{"formula": "elemental silicon", "case": "Ge_{Si}-Co_{i} associate, charge +1, spin 1, about C2v symmetry, nucleus: Si with 4 Si at 2.36 to 2.39 Å and 1 Co at 2.73 Å, 2.73 Å from the atom with the most spin", "xc": "PBEsol on HSE06 geometries", "net spin on the atom (in its Voronoi cell) [electrons]": 0.008}
{"formula": "alpha-quartz silicon(IV) oxide", "sg": "P3221", "case": "C_{O}-N_{O} associate, charge 0, spin 1/2, about C1 symmetry, nucleus: Si with 4 O at 1.61 Å, 4.4 Å from the atom with the most spin", "xc": "PBEsol on HSE06 geometries", "net spin on the atom (in its Voronoi cell) [electrons]": 0.003}
{"formula": "monoclinic hafnium(IV) oxide", "case": "Si_{Hf}-Vac_{Hf} associate, charge -3, spin 1/2, about C1 symmetry, nucleus: Hf with 7 O at 2.03 to 2.23 Å, 2.11 Å from the atom with the most spin", "xc": "r2SCAN on HSE06 geometries", "net spin on the atom (in its Voronoi cell) [electrons]": -0.015}
{"formula": "zinc-blende carborundum", "case": "Vac_{Si} center, 3C polytype, charge -1, spin 3/2, about Td symmetry, nucleus: Si with 4 C at 1.89 Å, 3.46 Å from the atom with the most spin, mean of 12 alike", "xc": "DD-PBE0 on HSE06 geometries", "net spin on the atom (in its Voronoi cell) [electrons]": -0.001}
{"formula": "β-trisilicon tetranitride", "case": "Mg_{Si}-O_{N} associate, charge 0, spin 1/2, on the N site with 3 Si at a mean 1.74 Å, about C1 symmetry, nucleus: Si with 4 N at 1.72 to 1.74 Å, 1.74 Å from the atom with the most spin, the higher in isotropic coupling's size of 2 such", "xc": "PBEsol on HSE06 geometries", "net spin on the atom (in its Voronoi cell) [electrons]": 0.003}